Computed values

harmonic transition-state theory on RPBE//rev-vdW-DF2 predicts that the reaction SiH3Cl* → SiH3* + Cl* on Si-terminated MnP-type RhSi(011) (axes b < a < c) precovered with 4.4 CH2CHCH2 per nm² (simulation cell of 1.58 nm² in the surface plane) (remark: the layer rearranges into a higher form than its reference, and a lower one may exist; the path may rise further; only an estimate, as no saddle converged) has a log10 kb (s⁻¹ per site, unit coverages) at 300 °C of 4.2 and a log10(reaction probability per collision from the gas) at 300 °C, site blocking by the layer ignored of -23.6.
LAK on r2SCAN geometries predicts that a Zn atom (bonded to 4 O; 3.68 Å from the defect) at an O vacancy holding one H (charge -1; as H on metal; the missing O was bonded to 1 Ga and 3 Zn; nearest metals Ga at 1.6 Å, Zn at 1.7 Å, Zn at 2.1 Å, Zn at 2.2 Å and Zn at 3.0 Å) in Ga-Zn-O in the amorphous phase (Ga:Zn at. ratio 1:5) (remark: such values missed their lab check; a learned potential made the glass; it may ionize in a larger cell; metals trap two of the electrons, and in HSE06 such forms are almost never as stable as charge +1) has a ⁶⁷Zn NMR quadrupolar coupling parameter C_Q of 16.9 MHz.
HISS gives the fluorine-on-oxygen substitutional defect in amorphous indium-gallium-zinc oxide (In:Ga:Zn molar ratio of 1:4:1) (in place of an O atom that had two Ga neighbors at 1.87 and 2.10 Å and one In neighbor at 2.18 Å) (remark: a learned potential made the glass; not checked against measurements; one site in one model) a Fermi level, counted upwards from the conduction band minimum, at which the ion takes two electrons and parts into a neutral O vacancy and a distant ion (charge +1) of 0.74 eV.
r2SCAN+rVV10 gives one Cl2 molecule in normal-density SiO2 continuous random network generated by bond switching (at one cell's bottleneck, in a ring of 8 Si and 8 O atoms, centred 2.08 Å from the nearest atom of the undisturbed glass, closest contact Cl to O 2.68 Å) (remark: not checked against measurements; the glass is a bond-switching model) a permeation activation energy EP (maximum along the most favorable pathway through the glass, measured from the free gas) of 1.53 eV, a diffusion activation energy ED (maximum along the most favourable pathway through the glass, measured from the most stable site) of 2.03 eV and a ZPE correction to the permeation barrier of 0.04 eV.
DFT-PBEsol predicts that the band of the umbrella of GeH3 bonded to Ge (mixed with the umbrella of GeH3 bonded to Si; one mode per cell) at the reacting site after the step Ge2H6(g) → GeH3* + GeH3* (at the two atoms of one dimer (bare Si and bare Ge)) on Si (001) (2×1 phase, H-capped elsewhere) (lateral cell size 2.4 nm²) (remark: not checked against measurements; the product may have lower forms; rough, from few k-points) has an infrared intensity per cell, sum of the two in-plane polarizations of 260 km/mol.
r2SCAN molecular dynamics predicts that one impact of a neutral 25 eV Ar atom on amorphous HfO2 with 6.7 OH per nm² (incident along the normal, on a line that passes 1.81 Å from H 0.8 Å below the top and 1.95 Å from O 1.2 Å below the top, slab at 0 K, depths below the host's highest atom, negative above it) (remark: the total energy wasn't well conserved; one trajectory, not a mean; a learned potential made the glass) has a kinetic energy of the target slab 176.4 fs into the simulation of 6.93 eV and a kinetic energy of the target slab 216.9 fs into the simulation of 6.22 eV.
DFT-r2SCAN gives As replacing O (As_{O}) in α-aluminium oxide (total magnetization (μB): 0 for q = +1, 1 for q = 0) (remark: a lower electronic state was found; other motions may carry the capture; one vibration describes it poorly; such barriers missed their lab check, and real ones can be far lower) a nonradiative hole capture barrier in the Marcus approximation, charge state 0 before capture of 0.11 eV.
DFT-r2SCAN predicts that Ta replacing Zr complexed with an O interstitial (Ta_{Zr}–O_{i}) in monoclinic zirconium oxide (lowest formation energy configuration for each q) (remark: not checked against measurements) has a relaxation volume ΔV_rel of the -1 charge state, Fermi energy at the valence band edge of -2.5 Å3, a trace of the relaxation volume tensor for q = -1, EF at the CBM of -2.6 Å3, a dE_f/dε_∥ ((001) biaxial strain, tension positive, charge state -1, EF = E_VBM) of 116 meV/% and a strain sensitivity of the charged-state formation energy at the VBM, q = -1, uniaxial tensile stress along [100], signed per unit tensile strain of 49 meV/%.